First-principles data

SnSi2 (Cm), +3.6% uniaxial strain along [100], other dimensions held | GFN1-xTB (tight binding) | energy relative to the unstrained cell 13.01 meV/atom | uniaxial stress, positive in tension 4.493 GPa
kesterite Cu2ZnSnS4, +0.8% uniaxial strain along [001] | DFT-PBE | energy relative to the unstrained cell 0.188 meV/atom | uniaxial stress, positive in tension 0.400 GPa
InGa3S4 (P3m1), -1.5% uniaxial strain along [1-100] | PBE+D3(BJ) | energy relative to the unstrained cell 1.529 meV/atom | uniaxial stress, positive in tension -1.365 GPa
LaGaO3 (Imma), +1.5% biaxial strain in the (010) plane, other dimensions held | PET-MAD-S 1.6 (machine-learned potential) | energy relative to the unstrained cell 6.701 meV/atom | mean in-plane stress, positive in tension 5.863 GPa
SnGe6C (P3m1), +3% uniaxial strain along [0001], other dimensions held | PET-MAD-S 1.6 (machine-learned potential) | energy relative to the unstrained cell 9.358 meV/atom | uniaxial stress, positive in tension 4.537 GPa
In2Ga6Se5S3 (P3m1), -1.5% biaxial strain in the (0001) plane | r2SCAN+D3(BJ) | energy relative to the unstrained cell 4.530 meV/atom | mean in-plane stress, positive in tension -1.931 GPa
Sr4Fe4O11 (Cmmm), -3% uniaxial strain along [001], other dimensions held | MACE-MPA-0 (machine-learned potential) | energy relative to the unstrained cell 9.809 meV/atom | uniaxial stress, positive in tension -8.357 GPa
2H-WSe2, -2.25% biaxial strain in the (0001) plane | PBE+D3(BJ) | energy relative to the unstrained cell 15.61 meV/atom | mean in-plane stress, positive in tension -5.745 GPa
graphite (C) (P63/mmc), +0.5% biaxial strain in the (0001) plane | r2SCAN+rVV10 | energy relative to the unstrained cell 1.631 meV/atom | mean in-plane stress, positive in tension 6.289 GPa
SiGe (Imm2), -1.5% biaxial strain in the (100) plane | PET-OMAD-S (machine-learned potential) | energy relative to the unstrained cell 4.943 meV/atom | mean in-plane stress, positive in tension -2.446 GPa
wurtzite InN (P63mc), -1.5% uniaxial strain along [0001] | DFT-PBE | energy relative to the unstrained cell 1.896 meV/atom | uniaxial stress, positive in tension -2.418 GPa
Ga2AlInO6 (R3), -3% biaxial strain in the (0001) plane | DFT-PBE | energy relative to the unstrained cell 26.95 meV/atom | mean in-plane stress, positive in tension -13.93 GPa
Mg6CdZnSe8 (Cmmm), +1% biaxial strain in the (100) plane, other dimensions held | CHGNet 0.3.0 (machine-learned potential) | energy relative to the unstrained cell 1.481 meV/atom | mean in-plane stress, positive in tension 1.064 GPa
HfWTi2O8 (Pmmm), +1.6% biaxial strain in the (001) plane | DFT-PBEsol | energy relative to the unstrained cell 9.386 meV/atom | mean in-plane stress, positive in tension 8.547 GPa
WMoSe4 (P-6m2), +1.6% biaxial strain in the (0001) plane, other dimensions held | GFN1-xTB (tight binding) (remark: doubtful: it relaxed to a cell whose proportions differ from the given one's by over 8%) | energy relative to the unstrained cell 5.415 meV/atom | mean in-plane stress, positive in tension 2.714 GPa
Ti4Co7Ge6 (Im-3m), +6.75% shear strain between [110] and [001] | MACE-MPA-0 (machine-learned potential) | energy relative to the unstrained cell 18.94 meV/atom | shear stress 6.746 GPa